Within DFT (r2SCAN), Mg₃Pd₂₀Si₆ (Fm3̄m, cubic) is found to have an imaginary dielectric function ε_2 (interband only) at 3 eV of 9.0 and an imaginary dielectric function ε_2 (interband only) at 5 eV of 5.9.

Sc₆As₃SeS₂ (C2/m, monoclinic) was studied in DFT (r2SCAN), where its imaginary dielectric function ε_2 (interband only) at 0.5 eV equals 6.7, its imaginary dielectric function ε_2 (interband only) at 0.75 eV equals 2.3, its imaginary dielectric function ε_2 (interband only) at 1 eV equals 1.3, its imaginary dielectric function ε_2 (interband only) at 1.25 eV equals 1.1, its imaginary dielectric function ε_2 (interband only) at 1.5 eV equals 2.3 and its imaginary dielectric function ε_2 (interband only) at 2 eV equals 5.1.

Within r2SCAN+rVV10, LaBi2 (Cmmm) is found to have a volume-normalised absorption cross-section of a small spherical particle in water over 400–700 nm of 14 μm²/μm³ and a volume-normalised absorption cross-section of a small spherical particle in water over 700–1350 nm of 5.3 μm²/μm³.

RaMgGe (P4/nmm, tetragonal) was studied in DFT (r2SCAN), where its density of states at the Fermi level equals 0.081 per eV per atom.

TaNi₉Sn₂ (P4/mmm, tetragonal) was studied in DFT (r2SCAN), where its volume equals 12.4 Å^3/atom.

BaAl2TeO6 (C2/c) was studied in DFT (r2SCAN), where its V_zz(Ba) equals -7.88 ×10²¹ V/m², its η_Q(Ba) equals 0.49, its abs(C_Q) for Ba equals 45.0 MHz, its frequency of the uppermost Ba NQR line equals 23.4 MHz, its V_zz(Al) equals 1.92 ×10²¹ V/m² and its η_Q(Al) equals 0.59.

Within r2SCAN+rVV10, AuAsTe (Cm) is found to have a bare plasma frequency ω_pl of 5.33 eV, a square root of the mean-square Fermi velocity of 9.15 ×10⁵ m/s, a product of resistivity and mean free path of 17.2 ×10⁻¹⁶ Ω m², a ħω_p,min of 4.10 eV, a highest plasma frequency ω_p in any direction of 6.09 eV and a figure of merit ρλ along the optimal transport axis of 14.9 ×10⁻¹⁶ Ω m².

Within DFT (r2SCAN), Nb₁₂RuIn₃ (Pmmm, orthorhombic) is found to have a bare plasma frequency ω_pl of 2.68 eV, a square root of the mean-square Fermi velocity of 2.52 ×10⁵ m/s, a product of resistivity and mean free path of 18.9 ×10⁻¹⁶ Ω m², a ħω_p,min of 2.46 eV, a highest plasma frequency ω_p in any direction of 3.03 eV and a figure of merit ρλ along the optimal transport axis of 16.0 ×10⁻¹⁶ Ω m².

Within r2SCAN+U, tetragonal SrCrO₃ (P4/mmm, tetragonal) is found to have an abs(C_Q) for Cr of 23.5 MHz and a frequency of the uppermost Cr NQR line of 11.8 MHz.

Within r2SCAN+rVV10 shifted to the HSE06 gap, Re₂O₅(SO₄)₂ (Pbcm, orthorhombic) is found to have an absorption threshold for vertical transitions at α = 1 μm⁻¹ of 3.76 eV, a calculated energy difference ΔE (absorption onset minus band gap) of 0.06 eV, an absorption threshold for vertical transitions at α = 10 μm⁻¹ of 4.31 eV, a linear absorption coefficient (direct transitions, 589 nm) of 0.00 per μm and an ideal solar cell efficiency for a 0.5 μm thick absorber with direct absorption only of 0.4 %.

BaWO3(SeO3) (P21/c) was studied in DFT (r2SCAN), where its B_0 equals 59 GPa.

Within r2SCAN+rVV10, Sr₂YZrAs₄ (P2/m, monoclinic) is found to have a volume-normalised absorption cross-section of a small spherical particle in water over 400–700 nm of 20 μm²/μm³ and a volume-normalised absorption cross-section of a small spherical particle in water over 700–1350 nm of 8.9 μm²/μm³.

Na2CeI6 (R-3) was studied in r2SCAN+rVV10, where its first-neighbor distance r(Ce–I) equals 3.03 Å and its first-neighbor distance r(Na–I) equals 3.17 Å.

FrTl₂NbS₄ (I4̄2m, tetragonal) was studied in r2SCAN+rVV10 shifted to the HSE06 gap, where its refractive index perpendicular to the c axis at 589 nm equals 2.66 and its refractive index n_c at 589 nm equals 2.38.

Within DFT (r2SCAN), Pd₈SbAs₂ (C2/m, monoclinic) is found to have a first-neighbor distance r(Pd–As) of 2.43 Å and a first-neighbor distance r(Pd–Sb) of 2.68 Å.

KBaAmWO₆ (F4̄3m, cubic) was studied in DFT (r2SCAN), where its n(Am 5f) per atom summed over filled states equals 6.2, its occupied Am 5f band center relative to the valence band maximum equals -0.86 eV, its n(W 5d) per atom summed over filled states equals 3.0, its occupied W 5d band center relative to the valence band maximum equals -6.06 eV, its n(O 2p) per atom summed over filled states equals 4.9 and its occupied O 2p band center relative to the valence band maximum equals -4.09 eV.